DFT results

crystal; symmetry; system; method; result; lab value
VSSe; P-6m2; -2% biaxial strain in the (0001) plane; DFT-PBE; net magnetic moment μ 0.20 Bohr magnetons per atom; -
high quartz (SiO2); -; +2.4% uniaxial strain along [1-100]; DFT-PBE; theoretical band-gap energy 5.48 eV; unstrained SiO2 (amorphous, fused silica): band gap 9.0 eV (298 K)
Ga3Y; P6_3/mmc; -; DFT-PBEsol; atomic volume 18.7 A^3/atom; -
ReWTe4; P-6m2; -; DFT-r2SCAN; "near-Fermi-level density of states (DOS, window half-width ≈ 0.2 eV) 0.301 states/eV per atom; spin polarisation of the electronic states near the Fermi level 78.06 %; max. atomic spin moment ms 0.996 μ_B"; -